First-principles data

rVV10 gives NaH₂I (space group P2₁/m) a theoretical Eg of 4.18 eV.
DFT-LDA gives TaGaB (space group P2₁/m) a theoretical Eg of 0.00 eV.
GGA-PBEsol predicts that MgIrCuAl (space group F4̄3m) has a bulk resistivity at room temperature of 6.2 uOhm cm.
AM05 predicts that ZrGaAl₂ (space group I4/mmm) has an average DOS within approximately ±0.2 eV of the Fermi level of 0.315 states/eV per atom and a Fermi velocity averaged over the Fermi surface of 6.567 10⁵ m/s.